Q: What does transition-state theory with Eckart tunneling on PBE0-D3(BJ)//ωB97X-D3(BJ) give for the oxo-transfer reaction MoO2Br2 + CO → MoOBr2 + CO2 in the gas phase (remark: the same calculation in ωB97M-V missed its lab check on rates; needs a change of spin, so may be far slower)?
A: The log10 of the high-pressure rate constant k∞ (cm³ molecule⁻¹ s⁻¹) on the singlet potential energy surface at T = 100 °C is -27.7, the log10 of the high-pressure rate constant k∞ (cm³ molecule⁻¹ s⁻¹) on the singlet potential energy surface at T = 200 °C is -24.7, the log10 of the high-pressure rate constant k∞ (cm³ molecule⁻¹ s⁻¹) on the singlet potential energy surface at T = 300 °C is -22.8 and the log10 of the high-pressure rate constant k∞ (cm³ molecule⁻¹ s⁻¹) on the singlet potential energy surface at T = 400 °C is -21.4.

Q: What does r2SCAN meta-GGA give for the O vacancy in rutile germanium dioxide in P4_2/mnm, #136 (ground-state structure at each charge state q) (remark: not checked against measurements)?
A: The lowest eigenvalue of the elastic dipole tensor in charge state 0 (positive for lattice expansion) is -4.5 eV, the P2 (q = 0), elastic dipole tensor eigenvalue with P1 ≤ P2 ≤ P3 (positive for expansion) is 4.4 eV and the P1 in the 0 charge state (elastic dipole principal values ordered P1 ≥ P2 ≥ P3, positive for dilatation of the crystal) is 5.0 eV.